Computed values

At the rev-vdW-DF2 level, Al(CH3CH(CH2)CH3)2(Me-amd)* → Al(CH3CH(CH2)CH3)2* + Me-amd* on the Al/Ru-terminated RuAl(110) surface (Me-amd: N,N'-dimethylacetamidinate) (remark: this method missed its lab check) shows an activation energy from the adsorbed reactant of 0.49 eV and an energy of the activated complex relative to the reactant in the gas phase of -2.15 eV.